Computed values

According to B3LYP-D4/C-PCM with no outer waters, the aqueous [Nb(C6H5O7)(OH)3]⁻ ion (distorted octahedral, singlet, ligand bound by 1 alcohol O and 2 carboxyl O, protonated at carboxyl O; ligand, in any protonation state: citrate) has a bond length from Nb to the ligand's alcohol O of 1.953 Å, a shortest niobium–carboxyl oxygen bond length of 2.141 Å, a max r(Nb–O) for bound carboxyl O of 2.189 Å, a smallest Nb–O bond length to a hydroxido ligand of 1.911 Å and a maximum Nb–OH bond distance of 1.916 Å.